Relaxed structures from a DFT study of the reaction O-SiMe3* + WF6 → O-WF5* + SiMe3F (inhibitor's displacement; following O-H* + SiMe3(NMe2) → O-SiMe3* + HNMe2; the grafted Si is bonded to one O of the surface) on hydroxylated α-Al2O3(0001), with 15.3 bridging OH per nm²

They can include metastable forms and reference structures, such as a clean host or a free molecule. Learned potentials proposed many of the starting structures, and made any amorphous part.

A slab (Al49C3F6H29O84SiW), relaxed in r2SCAN+rVV10 with the first 35 atoms held:
173
Lattice="12.5758 0 0 -6.2879 10.891 0 0 0 25" pbc="T T F"
Al 0.001 0 6
Al 8.085 1.556 6
Al 3.594 3.112 6
Al -0.897 4.668 6
Al 7.187 6.224 6
Al 2.696 7.78 6
Al -1.796 9.335 6
O 11.002 0.59 6.137
O 1.299 1.069 6.137
O 3.871 1.453 6.137
O 6.511 2.146 6.137
O 9.383 2.625 6.137
O -0.621 3.009 6.137
O 2.019 3.702 6.137
O 4.892 4.181 6.137
O 7.464 4.565 6.137
O -2.472 5.258 6.137
O 0.401 5.737 6.137
O 2.972 6.121 6.137
O 5.612 6.814 6.137
O -4.091 7.293 6.137
O -1.519 7.677 6.137
O 1.121 8.369 6.137
O 3.994 8.848 6.137
O 6.565 9.233 6.137
O -3.37 9.925 6.137
O -0.498 10.404 6.137
O 2.074 10.788 6.137
Al 5.39 1.038 7.002
Al 0.899 2.594 7.002
Al 8.984 4.149 7.002
Al 4.492 5.705 7.002
Al 0.001 7.261 7.002
Al -4.49 8.817 7.002
Al 3.594 10.373 7.002
Al 2.696 0.519 7.279
Al 10.78 2.075 7.28
Al 6.289 3.632 7.281
Al 1.797 5.188 7.283
Al -2.694 6.742 7.281
Al 5.39 8.298 7.283
Al 0.899 9.854 7.281
O 4.276 0.065 8.277
O 6.79 0.56 8.277
O 9.598 0.933 8.278
O -0.215 1.622 8.278
O 2.298 2.115 8.275
O 5.107 2.489 8.278
O 7.869 3.178 8.28
O 10.381 3.672 8.276
O 0.616 4.048 8.28
O 3.376 4.736 8.285
O 5.89 5.225 8.274
O 8.7 5.601 8.278
O -1.111 6.287 8.283
O 1.401 6.784 8.286
O 4.202 7.153 8.289
O 6.971 7.845 8.277
O -3.091 8.338 8.275
O -0.28 8.711 8.28
O 2.475 9.401 8.283
O 4.992 9.894 8.277
O -4.774 10.269 8.276
Al 0.002 0.001 9.148
Al 3.594 3.11 9.148
Al -0.897 4.664 9.15
Al 7.185 6.22 9.147
Al -1.793 9.334 9.145
Al 8.088 1.555 9.151
Al 2.692 7.784 9.166
Al 5.391 1.038 9.608
Al 0.899 2.596 9.611
Al 8.982 4.151 9.61
Al 4.482 5.706 9.618
Al 0.001 7.259 9.616
Al -4.492 8.817 9.607
Al 3.591 10.372 9.612
O 8.363 0.121 10.466
O 11.186 0.48 10.465
O 1.112 0.965 10.464
O 3.873 1.672 10.46
O 6.698 2.033 10.467
O 9.198 2.521 10.465
O -0.627 3.234 10.452
O 2.213 3.585 10.46
O 4.711 4.075 10.465
O 7.465 4.788 10.464
O -2.285 5.149 10.465
O 0.225 5.643 10.489
O 2.949 6.337 10.501
O 5.804 6.698 10.453
O 8.299 7.189 10.461
O -1.524 7.898 10.458
O 1.304 8.246 10.492
O 3.799 8.74 10.458
O 6.565 9.458 10.455
O -3.186 9.814 10.462
O -0.681 10.3 10.458
Al 2.695 0.515 11.384
Al 10.782 2.077 11.385
Al 6.295 3.629 11.385
Al 1.808 5.166 11.417
Al -2.699 6.742 11.382
Al 5.393 8.301 11.367
Al 0.905 9.852 11.386
Al 12.553 0.018 11.719
Al 8.066 1.575 11.722
Al 3.584 3.118 11.714
Al -0.918 4.694 11.717
Al 7.163 6.247 11.718
Al -1.819 9.357 11.707
Al 2.673 7.78 11.759
O 0.631 4.201 12.517
O 4.256 7.318 12.505
O -0.279 8.881 12.547
O 6.944 0.44 12.611
H 4.818 0.602 12.649
O 9.607 1.112 12.577
O -0.415 1.543 12.625
O 2.447 1.998 12.601
H 0.343 2.152 12.622
O 5.123 2.647 12.564
O 7.667 3.099 12.628
O -2.04 3.564 12.604
H 8.422 3.712 12.645
O 3.18 4.628 12.626
O 6.044 5.111 12.616
H 3.921 5.256 12.647
O 8.705 5.77 12.567
O -1.319 6.217 12.63
H -0.597 6.866 12.616
O 6.767 7.77 12.619
O -2.944 8.227 12.601
H 7.519 8.385 12.646
O 2.284 9.322 12.634
O 5.131 9.781 12.586
H 3.048 9.925 12.648
O -4.769 10.433 12.564
O -2.219 10.873 12.624
O 1.626 6.683 12.822
H 7.343 0.156 13.437
H 2.815 1.719 13.442
H -1.675 3.287 13.447
H 0.831 4.327 13.442
H 6.462 4.816 13.429
H 4.487 7.431 13.424
H -2.561 7.952 13.437
H 5.481 9.491 13.43
H 9.755 1.408 13.475
H 5.284 2.909 13.47
H 8.867 6.038 13.471
H -0.16 9.172 13.451
H -4.593 10.685 13.47
Si 1.654 6.677 14.47
H 4.083 6.182 14.941
H -0.461 7.925 15.027
H 0.959 9.016 15.002
H 1.603 4.213 15.084
H -0.053 4.903 15.06
H 3.733 7.927 15.117
F 1.108 1.521 15.263
F 11.118 2.17 15.349
C 0.999 5.104 15.284
C 3.342 6.916 15.267
C 0.602 8.017 15.264
F 5.593 10.547 15.395
H 3.217 6.793 16.347
H 0.697 7.92 16.35
W -0.308 1.161 16.379
H 1.057 5.278 16.363
F 0.087 2.655 17.371
F 0.806 0.169 17.453
F 10.872 0.767 17.508

A slab (Al49C3F6H29O84SiW), relaxed in r2SCAN+rVV10 with the first 35 atoms held:
173
Lattice="12.5758 0 0 -6.2879 10.891 0 0 0 25" pbc="T T F"
Al 0.001 0 6
Al 8.085 1.556 6
Al 3.594 3.112 6
Al -0.897 4.668 6
Al 7.187 6.224 6
Al 2.696 7.78 6
Al -1.796 9.335 6
O 11.002 0.59 6.137
O 1.299 1.069 6.137
O 3.871 1.453 6.137
O 6.511 2.146 6.137
O 9.383 2.625 6.137
O -0.621 3.009 6.137
O 2.019 3.702 6.137
O 4.892 4.181 6.137
O 7.464 4.565 6.137
O -2.472 5.258 6.137
O 0.401 5.737 6.137
O 2.972 6.121 6.137
O 5.612 6.814 6.137
O -4.091 7.293 6.137
O -1.519 7.677 6.137
O 1.121 8.369 6.137
O 3.994 8.848 6.137
O 6.565 9.233 6.137
O -3.37 9.925 6.137
O -0.498 10.404 6.137
O 2.074 10.788 6.137
Al 5.39 1.038 7.002
Al 0.899 2.594 7.002
Al 8.984 4.149 7.002
Al 4.492 5.705 7.002
Al 0.001 7.261 7.002
Al -4.49 8.817 7.002
Al 3.594 10.373 7.002
Al 2.695 0.519 7.279
Al 10.78 2.075 7.28
Al 6.289 3.632 7.281
Al 1.798 5.188 7.283
Al -2.694 6.742 7.281
Al 5.39 8.298 7.283
Al 0.9 9.854 7.28
O 4.276 0.065 8.277
O 6.79 0.56 8.277
O 9.598 0.933 8.278
O -0.215 1.622 8.278
O 2.298 2.115 8.275
O 5.106 2.489 8.278
O 7.869 3.177 8.281
O 10.381 3.672 8.276
O 0.616 4.048 8.28
O 3.376 4.737 8.285
O 5.89 5.225 8.274
O 8.7 5.601 8.279
O -1.111 6.287 8.284
O 1.4 6.784 8.286
O 4.202 7.153 8.29
O 6.971 7.845 8.278
O -3.091 8.338 8.275
O -0.28 8.711 8.28
O 2.475 9.4 8.283
O 4.992 9.894 8.277
O -4.774 10.268 8.277
Al 0.002 0.001 9.149
Al 3.594 3.111 9.147
Al -0.896 4.664 9.15
Al 7.185 6.22 9.148
Al -1.793 9.334 9.144
Al 8.087 1.555 9.15
Al 2.692 7.784 9.167
Al 5.391 1.038 9.608
Al 0.899 2.597 9.611
Al 8.981 4.15 9.61
Al 4.483 5.707 9.618
Al 0.001 7.259 9.616
Al -4.493 8.817 9.607
Al 3.591 10.372 9.612
O 8.362 0.12 10.463
O 11.187 0.478 10.465
O 1.111 0.965 10.462
O 3.872 1.672 10.461
O 6.697 2.033 10.467
O 9.198 2.521 10.465
O -0.627 3.235 10.45
O 2.212 3.586 10.46
O 4.712 4.075 10.463
O 7.465 4.787 10.464
O -2.285 5.148 10.467
O 0.226 5.643 10.489
O 2.95 6.338 10.5
O 5.805 6.699 10.453
O 8.3 7.189 10.462
O -1.523 7.898 10.459
O 1.304 8.245 10.493
O 3.8 8.742 10.462
O 6.565 9.458 10.457
O -3.187 9.814 10.461
O -0.681 10.299 10.456
Al 2.692 0.516 11.382
Al 10.784 2.076 11.382
Al 6.294 3.628 11.386
Al 1.809 5.168 11.419
Al -2.699 6.743 11.382
Al 5.394 8.302 11.367
Al 0.905 9.852 11.386
Al 12.554 0.019 11.723
Al 8.067 1.576 11.722
Al 3.583 3.118 11.711
Al -0.918 4.694 11.718
Al 7.163 6.246 11.718
Al -1.819 9.357 11.706
Al 2.675 7.78 11.761
O 0.629 4.206 12.519
O 4.26 7.317 12.502
O 6.94 0.442 12.601
H 4.828 0.606 12.626
O 9.61 1.103 12.564
O -0.419 1.547 12.622
O 2.439 2.003 12.596
H 0.342 2.152 12.626
O 5.119 2.65 12.57
O 7.667 3.097 12.629
O -2.037 3.562 12.61
H 8.422 3.709 12.649
O 3.186 4.628 12.622
O 6.045 5.11 12.617
H 3.928 5.255 12.643
O 8.706 5.771 12.566
O -1.32 6.218 12.629
H -0.595 6.865 12.616
O 6.77 7.77 12.619
O -2.943 8.23 12.604
H 7.524 8.382 12.643
O -0.28 8.884 12.551
O 2.28 9.32 12.637
O 5.139 9.781 12.602
O -4.766 10.438 12.564
O -2.213 10.881 12.615
H 3.041 9.927 12.652
O 1.633 6.678 12.823
H 7.312 0.165 13.442
H 2.795 1.717 13.439
H -1.642 3.266 13.434
H 0.828 4.318 13.446
H 6.461 4.816 13.431
H 4.487 7.435 13.421
H -2.557 7.947 13.436
H 5.518 9.476 13.43
H 9.782 1.338 13.475
H 5.252 2.953 13.468
H 8.868 6.033 13.472
H -0.159 9.173 13.455
H -4.598 10.68 13.474
Si 1.672 6.655 14.472
H -0.543 7.753 14.949
H 1.852 4.181 14.987
H 4.117 6.351 15.01
H 3.66 8.082 15.039
H 0.811 8.91 15.096
F 5.474 0.068 15.166
H 0.157 4.734 15.163
F 2.858 0.482 15.315
C 1.208 5.014 15.283
C 3.329 7.064 15.264
C 0.492 7.88 15.272
F 4.511 2.442 15.582
H 3.191 7.014 16.349
W 4.322 0.795 16.393
H 1.359 5.161 16.357
H 0.517 7.719 16.354
F -2.186 10.029 17.152
F 5.744 1.157 17.498
F 3.212 1.535 17.66

A slab (Al49C3F6H29O84SiW), relaxed in r2SCAN+rVV10 with the first 35 atoms held:
173
Lattice="12.5758 0 0 -6.2879 10.891 0 0 0 25" pbc="T T F"
Al 0.001 0 6
Al 8.085 1.556 6
Al 3.594 3.112 6
Al -0.897 4.668 6
Al 7.187 6.224 6
Al 2.696 7.78 6
Al -1.796 9.335 6
O 11.002 0.59 6.137
O 1.299 1.069 6.137
O 3.871 1.453 6.137
O 6.511 2.146 6.137
O 9.383 2.625 6.137
O -0.621 3.009 6.137
O 2.019 3.702 6.137
O 4.892 4.181 6.137
O 7.464 4.565 6.137
O -2.472 5.258 6.137
O 0.401 5.737 6.137
O 2.972 6.121 6.137
O 5.612 6.814 6.137
O -4.091 7.293 6.137
O -1.519 7.677 6.137
O 1.121 8.369 6.137
O 3.994 8.848 6.137
O 6.565 9.233 6.137
O -3.37 9.925 6.137
O -0.498 10.404 6.137
O 2.074 10.788 6.137
Al 5.39 1.038 7.002
Al 0.899 2.594 7.002
Al 8.984 4.149 7.002
Al 4.492 5.705 7.002
Al 0.001 7.261 7.002
Al -4.49 8.817 7.002
Al 3.594 10.373 7.002
Al 2.695 0.519 7.279
Al 10.78 2.075 7.28
Al 6.289 3.632 7.281
Al 1.798 5.189 7.283
Al -2.694 6.742 7.281
Al 5.39 8.298 7.283
Al 0.9 9.854 7.281
O 4.276 0.065 8.277
O 6.79 0.56 8.277
O 9.598 0.933 8.278
O -0.215 1.622 8.278
O 2.298 2.115 8.275
O 5.106 2.489 8.278
O 7.869 3.178 8.281
O 10.381 3.672 8.276
O 0.616 4.048 8.279
O 3.376 4.737 8.284
O 5.89 5.225 8.274
O 8.7 5.601 8.279
O -1.111 6.287 8.283
O 1.401 6.784 8.286
O 4.202 7.153 8.29
O 6.971 7.845 8.278
O -3.091 8.338 8.276
O -0.28 8.711 8.281
O 2.475 9.4 8.283
O 4.992 9.894 8.277
O -4.774 10.268 8.277
Al 0.002 0.001 9.149
Al 3.594 3.111 9.147
Al -0.897 4.664 9.149
Al 7.184 6.22 9.148
Al -1.793 9.334 9.145
Al 8.087 1.555 9.15
Al 2.693 7.784 9.167
Al 5.391 1.038 9.608
Al 0.898 2.597 9.61
Al 8.981 4.151 9.61
Al 4.483 5.707 9.618
Al 0.001 7.26 9.616
Al -4.493 8.817 9.607
Al 3.591 10.372 9.612
O -0.628 3.235 10.449
O 8.362 0.121 10.463
O 11.186 0.479 10.465
O 1.112 0.965 10.462
O 3.872 1.672 10.46
O 6.697 2.034 10.467
O 9.198 2.522 10.465
O 2.213 3.586 10.458
O 4.712 4.076 10.463
O 7.465 4.788 10.465
O -2.286 5.149 10.467
O 0.225 5.644 10.488
O 2.95 6.338 10.5
O 5.804 6.699 10.453
O 8.3 7.189 10.463
O -1.523 7.899 10.46
O 1.303 8.245 10.494
O 3.8 8.741 10.461
O 6.566 9.459 10.457
O -3.187 9.814 10.462
O -0.681 10.3 10.457
Al 2.692 0.516 11.382
Al 10.784 2.077 11.381
Al 6.294 3.628 11.387
Al 1.808 5.167 11.416
Al -2.699 6.743 11.383
Al 5.394 8.302 11.368
Al 0.905 9.853 11.386
Al 12.553 0.02 11.723
Al 8.067 1.577 11.722
Al 3.583 3.117 11.711
Al -0.918 4.695 11.717
Al 7.163 6.246 11.719
Al -1.818 9.358 11.707
Al 2.674 7.78 11.761
O 0.63 4.203 12.513
O 4.258 7.319 12.504
O 6.943 0.442 12.603
H 4.827 0.607 12.627
O 9.61 1.105 12.565
O -0.419 1.548 12.62
O 2.439 2.002 12.595
H 0.342 2.154 12.622
O 5.12 2.649 12.567
O 7.666 3.098 12.629
O -2.036 3.562 12.611
O 3.183 4.626 12.624
O 6.044 5.111 12.617
H 3.925 5.253 12.643
O 8.706 5.771 12.567
O -1.319 6.218 12.63
H -0.595 6.866 12.62
O 6.769 7.77 12.62
O -2.942 8.23 12.605
H 7.524 8.382 12.645
O -0.28 8.885 12.554
O 2.283 9.322 12.635
O 5.138 9.782 12.601
H 3.045 9.926 12.649
O -4.767 10.439 12.566
O -2.214 10.88 12.616
H 8.42 3.711 12.65
O 1.631 6.676 12.822
H 7.321 0.163 13.44
H 2.791 1.72 13.441
H -1.639 3.267 13.434
H 0.828 4.317 13.44
H 6.457 4.816 13.433
H 4.488 7.426 13.424
H -2.557 7.951 13.438
H 5.515 9.477 13.43
H 9.778 1.357 13.473
H 5.26 2.94 13.468
H 8.869 6.032 13.472
H -0.163 9.185 13.455
H -4.603 10.696 13.474
Si 1.675 6.641 14.47
H 4.11 6.167 14.933
H -0.445 7.879 15.015
H 0.976 8.964 15.021
H 1.65 4.166 15.05
H -0.006 4.847 15.087
H 3.745 7.908 15.115
F 5.51 0.032 15.174
F 2.952 0.679 15.345
C 1.051 5.053 15.278
C 3.363 6.893 15.262
C 0.613 7.965 15.273
F 4.788 2.487 15.601
H 3.24 6.765 16.341
W 4.446 0.866 16.413
H 1.142 5.216 16.356
H 0.691 7.856 16.359
F -2.215 10.132 17.183
F 5.908 1.087 17.503
F 3.417 1.716 17.679

A slab (Al49C3F6H29O84SiW), relaxed in r2SCAN+rVV10 with the first 35 atoms held:
173
Lattice="12.5758 0 0 -6.2879 10.891 0 0 0 25" pbc="T T F"
Al 0.001 0 6
Al 8.085 1.556 6
Al 3.594 3.112 6
Al -0.897 4.668 6
Al 7.187 6.224 6
Al 2.696 7.78 6
Al -1.796 9.335 6
O 11.002 0.59 6.137
O 1.299 1.069 6.137
O 3.871 1.453 6.137
O 6.511 2.146 6.137
O 9.383 2.625 6.137
O -0.621 3.009 6.137
O 2.019 3.702 6.137
O 4.892 4.181 6.137
O 7.464 4.565 6.137
O -2.472 5.258 6.137
O 0.401 5.737 6.137
O 2.972 6.121 6.137
O 5.612 6.814 6.137
O -4.091 7.293 6.137
O -1.519 7.677 6.137
O 1.121 8.369 6.137
O 3.994 8.848 6.137
O 6.565 9.233 6.137
O -3.37 9.925 6.137
O -0.498 10.404 6.137
O 2.074 10.788 6.137
Al 5.39 1.038 7.002
Al 0.899 2.594 7.002
Al 8.984 4.149 7.002
Al 4.492 5.705 7.002
Al 0.001 7.261 7.002
Al -4.49 8.817 7.002
Al 3.594 10.373 7.002
Al 2.696 0.519 7.279
Al 10.78 2.075 7.28
Al 6.289 3.631 7.28
Al 1.798 5.188 7.283
Al -2.694 6.742 7.28
Al 5.39 8.298 7.282
Al 0.9 9.854 7.281
O 4.276 0.065 8.277
O 6.79 0.56 8.277
O 9.598 0.933 8.278
O -0.215 1.622 8.278
O 2.298 2.115 8.276
O 5.107 2.489 8.278
O 7.869 3.177 8.28
O 10.381 3.671 8.276
O 0.616 4.048 8.28
O 3.376 4.736 8.285
O 5.89 5.225 8.274
O 8.7 5.601 8.278
O -1.111 6.287 8.283
O 1.401 6.784 8.285
O 4.202 7.153 8.289
O 6.971 7.845 8.277
O -3.091 8.338 8.275
O -0.28 8.711 8.28
O 2.475 9.401 8.283
O 4.992 9.894 8.277
O -4.774 10.269 8.276
Al 0.002 0.001 9.148
Al 3.594 3.11 9.148
Al -0.897 4.664 9.149
Al 7.184 6.22 9.147
Al -1.792 9.334 9.145
Al 8.088 1.556 9.15
Al 2.692 7.784 9.166
Al 5.391 1.038 9.608
Al 0.899 2.596 9.612
Al 8.982 4.151 9.61
Al 4.482 5.706 9.618
Al 0.001 7.259 9.616
Al -4.492 8.817 9.607
Al 3.591 10.372 9.612
O 8.363 0.12 10.466
O 11.185 0.48 10.466
O 1.112 0.965 10.465
O 3.872 1.672 10.461
O 6.697 2.033 10.467
O 9.198 2.521 10.464
O -0.627 3.234 10.452
O 2.212 3.585 10.463
O 4.712 4.075 10.464
O 7.465 4.788 10.463
O -2.285 5.149 10.464
O 0.226 5.643 10.489
O 2.949 6.337 10.5
O 5.804 6.698 10.452
O 8.299 7.188 10.461
O -1.524 7.898 10.457
O 1.304 8.246 10.492
O 3.799 8.74 10.459
O 6.565 9.458 10.455
O -3.187 9.815 10.461
O -0.681 10.3 10.458
Al 2.695 0.516 11.384
Al 10.782 2.077 11.386
Al 6.295 3.629 11.384
Al 1.808 5.167 11.42
Al -2.699 6.742 11.381
Al 5.393 8.3 11.366
Al 0.904 9.852 11.386
Al 12.553 0.018 11.72
Al 8.065 1.575 11.722
Al 3.584 3.118 11.713
Al -0.918 4.694 11.716
Al 7.163 6.247 11.718
Al -1.82 9.358 11.707
Al 2.674 7.781 11.758
O 0.628 4.204 12.523
O 4.258 7.315 12.503
O -0.279 8.88 12.545
O 6.944 0.439 12.612
H 4.819 0.601 12.649
O 9.606 1.111 12.578
O -0.417 1.543 12.626
O 2.448 1.999 12.603
H 0.342 2.152 12.627
O 5.123 2.647 12.565
O 7.667 3.099 12.627
O -2.041 3.564 12.602
H 8.423 3.712 12.642
O 3.184 4.63 12.624
O 6.046 5.11 12.616
H 3.925 5.258 12.645
O 8.706 5.77 12.565
O -1.32 6.217 12.628
H -0.598 6.867 12.615
O 6.767 7.77 12.618
O -2.946 8.227 12.599
H 7.52 8.384 12.645
O 2.282 9.32 12.637
O 5.131 9.779 12.586
O -4.769 10.435 12.566
O -2.218 10.873 12.623
H 3.044 9.925 12.654
O 1.628 6.683 12.821
H 7.344 0.154 13.437
H 2.822 1.714 13.44
H -1.676 3.294 13.447
H 0.819 4.342 13.448
H 6.465 4.813 13.427
H 4.487 7.434 13.421
H -2.57 7.956 13.439
H 5.48 9.489 13.431
H 9.751 1.415 13.474
H 5.279 2.916 13.469
H 8.873 6.029 13.47
H -0.162 9.167 13.45
H -4.595 10.693 13.47
Si 1.653 6.685 14.47
H -0.575 7.755 14.946
H 1.81 4.207 14.997
H 4.095 6.394 15.03
H 3.632 8.123 15.022
H 0.756 8.941 15.088
H 0.12 4.786 15.154
F 1.119 1.379 15.264
C 1.175 5.05 15.286
C 3.303 7.109 15.267
C 0.46 7.903 15.262
F -1.339 2.352 15.367
F 5.364 10.656 15.39
H 0.493 7.745 16.344
W -0.328 1.193 16.383
H 1.318 5.195 16.361
H 3.16 7.079 16.351
F 0.647 0.045 17.436
F 0.267 2.61 17.388
F 10.819 0.981 17.521

A slab (Al49F5H20O84W), relaxed in r2SCAN+rVV10 with the first 35 atoms held:
159
Lattice="12.5758 0 0 -6.2879 10.891 0 0 0 25" pbc="T T F"
Al 0.001 0 6
Al 8.085 1.556 6
Al 3.594 3.112 6
Al -0.897 4.668 6
Al 7.187 6.224 6
Al 2.696 7.78 6
Al -1.796 9.335 6
O 11.002 0.59 6.137
O 1.299 1.069 6.137
O 3.871 1.453 6.137
O 6.511 2.146 6.137
O 9.383 2.625 6.137
O -0.621 3.009 6.137
O 2.019 3.702 6.137
O 4.892 4.181 6.137
O 7.464 4.565 6.137
O -2.472 5.258 6.137
O 0.401 5.737 6.137
O 2.972 6.121 6.137
O 5.612 6.814 6.137
O -4.091 7.293 6.137
O -1.519 7.677 6.137
O 1.121 8.369 6.137
O 3.994 8.848 6.137
O 6.565 9.233 6.137
O -3.37 9.925 6.137
O -0.498 10.404 6.137
O 2.074 10.788 6.137
Al 5.39 1.038 7.002
Al 0.899 2.594 7.002
Al 8.984 4.149 7.002
Al 4.492 5.705 7.002
Al 0.001 7.261 7.002
Al -4.49 8.817 7.002
Al 3.594 10.373 7.002
Al 2.696 0.517 7.278
Al 10.778 2.075 7.279
Al 6.291 3.631 7.281
Al 1.797 5.188 7.28
Al -2.695 6.743 7.282
Al 5.391 8.299 7.283
Al 0.898 9.857 7.282
O 4.278 0.067 8.279
O 6.791 0.562 8.278
O 9.599 0.934 8.277
O -0.216 1.619 8.28
O 2.299 2.108 8.266
O 5.11 2.489 8.275
O 7.871 3.179 8.281
O 10.384 3.67 8.275
O 0.615 4.046 8.278
O 3.373 4.737 8.291
O 5.889 5.227 8.275
O 8.7 5.601 8.277
O -1.11 6.291 8.281
O 1.402 6.788 8.285
O 4.199 7.15 8.291
O 6.969 7.845 8.276
O -3.09 8.34 8.275
O -0.278 8.714 8.286
O 2.472 9.402 8.287
O 4.989 9.893 8.277
O -4.776 10.267 8.276
Al 3.601 3.096 9.141
Al -0.902 4.665 9.149
Al 8.089 1.559 9.156
Al 7.187 6.224 9.151
Al 2.692 7.79 9.16
Al -1.797 9.339 9.154
Al 6.288 10.882 9.155
Al 5.398 1.038 9.616
Al 0.884 2.569 9.594
Al 8.983 4.154 9.615
Al 4.493 5.708 9.615
Al -0.006 7.274 9.612
Al -4.492 8.822 9.611
Al 3.593 10.382 9.616
O 2.214 3.546 10.424
O 8.36 0.133 10.458
O 11.189 0.486 10.467
O 1.115 0.958 10.461
O 3.879 1.676 10.464
O 6.7 2.041 10.47
O 9.207 2.529 10.469
O -0.607 3.247 10.464
O 4.707 4.075 10.46
O 7.462 4.793 10.46
O -2.278 5.151 10.457
O 0.236 5.651 10.465
O 2.928 6.35 10.509
O 5.796 6.704 10.458
O 8.296 7.191 10.457
O -1.523 7.909 10.46
O 1.297 8.239 10.522
O 3.809 8.737 10.453
O 6.563 9.458 10.458
O -3.183 9.819 10.462
O -0.677 10.302 10.469
Al 1.814 5.087 11.262
Al 2.7 0.522 11.391
Al 10.795 2.092 11.399
Al 6.298 3.637 11.396
Al -2.707 6.751 11.379
Al 5.403 8.302 11.394
Al 0.903 9.874 11.402
Al 12.557 0.021 11.729
Al 8.073 1.589 11.731
Al 3.594 3.133 11.722
Al -0.909 4.72 11.731
Al 7.163 6.247 11.724
Al 2.702 7.835 11.746
Al -1.817 9.363 11.727
O 0.667 4.369 12.533
O 3.141 4.696 12.545
O 4.236 7.328 12.528
O 6.941 0.459 12.614
O 9.619 1.124 12.569
O -0.406 1.553 12.621
O 2.431 2.032 12.591
H 0.374 2.13 12.643
O 5.116 2.669 12.575
O 7.664 3.11 12.625
O -2.01 3.578 12.614
O 6.026 5.123 12.593
H 3.885 5.319 12.59
O 8.703 5.767 12.556
O -1.349 6.24 12.587
O 6.77 7.771 12.617
O -2.955 8.238 12.599
H 7.527 8.379 12.65
O -0.275 8.889 12.588
O 2.306 9.379 12.575
O 5.134 9.788 12.591
H 3.053 10 12.615
O -4.761 10.448 12.56
O -2.221 10.888 12.623
H 4.82 0.611 12.657
H 8.405 3.738 12.657
H -0.672 6.926 12.67
O 1.674 6.938 13.164
H 0.966 4.403 13.445
H 7.3 0.177 13.461
H 9.781 1.336 13.488
H 2.754 1.775 13.458
H 5.303 2.878 13.49
H -1.654 3.317 13.466
H 6.353 4.877 13.461
H 8.896 5.984 13.468
H 4.377 7.398 13.474
H -2.61 7.97 13.455
H -0.145 9.175 13.496
H 5.43 9.507 13.46
H -4.579 10.628 13.481
W 1.534 6.952 14.941
F -0.32 6.868 15.041
F 1.549 5.08 15.062
F 3.4 7.114 15.112
F 1.315 8.799 15.087
F 1.602 6.919 16.829
